At the DFT-r2SCAN level, rhombohedral BaCa₂V₂O₈ in R3̄m shows a volume of 13.5 Å³ per atom.
According to r²SCAN+rVV10, tetragonal In₂GaF₅ in I4mm has a volume of 18.9 Å³ per atom.